Computed values

[r²SCAN] Li2BeSiO4 in C2221, No. 20: enthalpy of formation = -2.82 eV per atom
[r²SCAN] WCrB2 in Amm2, No. 38: enthalpy of formation = -0.40 eV per atom
[revTPSS] Sr2Au3Zn2 in Cmcm, No. 63: enthalpy of formation = -0.47 eV per atom
[r²SCAN] Zr3Co8Ga in R3m, No. 160: enthalpy of formation = -0.22 eV per atom
[r²SCAN] AlVO3 in R-3: enthalpy of formation = -2.95 eV per atom
[r²SCAN+rVV10] CuSnSbTe3 in R3m, No. 160, no spin: enthalpy of formation = -0.12 eV per atom
[r²SCAN+rVV10] CdIn2Se4 in I-42m, No. 121: enthalpy of formation = -0.71 eV per atom
[r²SCAN+rVV10] Nb5Co in Cmmm, No. 65: enthalpy of formation = 0.00 eV per atom
[HSE] V3MoO6 in R3, No. 146: enthalpy of formation = -2.48 eV per atom
[r²SCAN] Fe2Co4GaSi in R-3m, No. 166: enthalpy of formation = -0.35 eV per atom
[r²SCAN] SrRh2P2 in I4/mmm, No. 139: enthalpy of formation = -1.05 eV per atom
[r²SCAN] Ca5VN5 in Pbcm, No. 57: enthalpy of formation = -1.28 eV per atom